Simulation summary

Within r2SCAN, GaAg2BSe4 (space group #82) is found to have a volumetric mass density of 5.78 g/cm3, a signed distance to the hull of all other phases (positive above) of 29 meV/atom and an atomization energy per atom of 3.44 eV per atom. Sr4Mn3O10 (space group Cmce) was studied in r²SCAN+U, where its volumetric mass density equals 5.24 g/cm3 and its signed distance to the hull of all other phases (positive above) equals 4 meV/atom. Within r²SCAN+rVV10, Bi2SiO5 (space group #36) is found to have a volumetric mass density of 7.96 g/cm3, a signed distance to the hull of all other phases (positive above) of 2 meV/atom and an atomization energy per atom of 5.04 eV per atom. PtCoTi (space group #59) was studied in r2SCAN, where its volumetric mass density equals 11.49 g/cm3, its signed distance to the hull of all other phases (positive above) equals 52 meV/atom, its atomization energy per atom equals 5.65 eV per atom and its N(EF) equals 0.56 per eV per atom. ordered Hf0.5Zr2.5N2 (space group #166) was studied in r2SCAN, where its volumetric mass density equals 7.94 g/cm3, its signed distance to the hull of all other phases (positive above) equals 24 meV/atom, its atomization energy per atom equals 6.99 eV per atom and its N(EF) equals 0.39 per eV per atom. PdAsS (space group P213) was studied in r2SCAN, where its volumetric mass density equals 6.59 g/cm3, its signed distance to the hull of all other phases (positive above) equals -50 meV/atom, its atomization energy per atom equals 3.72 eV per atom and its N(EF) equals 0.48 per eV per atom. AuGaI4 (space group P2/c) was studied in optB86b-vdW, where its volumetric mass density equals 5.43 g/cm3 and its signed distance to the hull of all other phases (positive above) equals 49 meV/atom. Within r2SCAN, W13Ta3 (space group #38) is found to have a volumetric mass density of 18.78 g/cm3, a signed distance to the hull of all other phases (positive above) of 11 meV/atom, an atomization energy per atom of 8.04 eV per atom and a N(EF) of 0.34 per eV per atom. Ga3ZnTi2 (space group #65) was studied in r2SCAN, where its volumetric mass density equals 6.76 g/cm3, its signed distance to the hull of all other phases (positive above) equals -4 meV/atom, its atomization energy per atom equals 3.69 eV per atom and its N(EF) equals 0.42 per eV per atom. Fe3MnNb2 (space group #194) was studied in r2SCAN, where its volumetric mass density equals 8.22 g/cm3, its signed distance to the hull of all other phases (positive above) equals 36 meV/atom, its atomization energy per atom equals 5.05 eV per atom and its N(EF) equals 0.76 per eV per atom. Within r²SCAN+U, Ruddlesden-Popper Sr3Fe2O6 (space group I4/mmm) is found to have a volumetric mass density of 5.14 g/cm3 and a signed distance to the hull of all other phases (positive above) of -19 meV/atom. In2CrS4 (space group Imma) was studied in r2SCAN, where its volumetric mass density equals 4.45 g/cm3, its signed distance to the hull of all other phases (positive above) equals 45 meV/atom, its atomization energy per atom equals 3.68 eV per atom and its N(EF) equals 0.08 per eV per atom. In experiments on In2CrS4 (spinel, Fd-3m), the density is 4.58 g/cm³ (X-ray density). Within r2SCAN, 6H-Ta2Ba4O9 (space group #176) is found to have a volumetric mass density of 6.59 g/cm3 and an atomization energy per atom of 6.54 eV per atom. Ir2Ca2Si (space group #15) was studied in r2SCAN, where its volumetric mass density equals 8.11 g/cm3, its signed distance to the hull of all other phases (positive above) equals -70 meV/atom, its atomization energy per atom equals 5.42 eV per atom and its N(EF) equals 0.23 per eV per atom. Within r²SCAN+rVV10, Cd7ZnTe8 (space group F-43m) is found to have a volumetric mass density of 5.76 g/cm3, a signed distance to the hull of all other phases (positive above) of 7 meV/atom and an atomization energy per atom of 2.45 eV per atom. CsTe2S4 (space group #1) was studied in r2SCAN, where its volumetric mass density equals 3.54 g/cm3 and its atomization energy per atom equals 2.79 eV per atom. AlCo2Y2 (space group #71) was studied in r2SCAN, where its volumetric mass density equals 5.60 g/cm3, its signed distance to the hull of all other phases (positive above) equals 9 meV/atom, its atomization energy per atom equals 4.53 eV per atom and its N(EF) equals 0.42 per eV per atom. Within r2SCAN, BiAuK2 (space group #63) is found to have a volumetric mass density of 5.67 g/cm3, a signed distance to the hull of all other phases (positive above) of -30 meV/atom and an atomization energy per atom of 2.37 eV per atom. Within r²SCAN+rVV10, In2SrO4 (space group #227) is found to have a volumetric mass density of 6.02 g/cm3, a signed distance to the hull of all other phases (positive above) of 81 meV/atom and an atomization energy per atom of 4.89 eV per atom. Within r2SCAN, delafossite ScAgO2 is found to have a volumetric mass density of 5.57 g/cm3 and an atomization energy per atom of 5.64 eV per atom. SrNaAs3O9 (space group #2) was studied in r²SCAN+rVV10, where its volumetric mass density equals 3.96 g/cm3, its signed distance to the hull of all other phases (positive above) equals 60 meV/atom and its atomization energy per atom equals 4.53 eV per atom. Ni2N (space group #123) was studied in r2SCAN, where its volumetric mass density equals 7.79 g/cm3, its signed distance to the hull of all other phases (positive above) equals 95 meV/atom, its atomization energy per atom equals 4.61 eV per atom and its N(EF) equals 0.66 per eV per atom. Co3Mn2Si (space group #164) was studied in r2SCAN, where its volumetric mass density equals 7.87 g/cm3, its signed distance to the hull of all other phases (positive above) equals 24 meV/atom, its atomization energy per atom equals 4.58 eV per atom and its N(EF) equals 0.24 per eV per atom. TaMg2N3 (space group #15) was studied in r2SCAN, where its volumetric mass density equals 6.14 g/cm3 and its atomization energy per atom equals 5.61 eV per atom. Bi3AsTe3 (space group #11) was studied in r²SCAN+rVV10, where its volumetric mass density equals 7.70 g/cm3, its signed distance to the hull of all other phases (positive above) equals 73 meV/atom and its atomization energy per atom equals 2.73 eV per atom. Within r2SCAN, NpSmO4 (space group #166) is found to have a volumetric mass density of 9.50 g/cm3 and a signed distance to the hull of all other phases (positive above) of -61 meV/atom.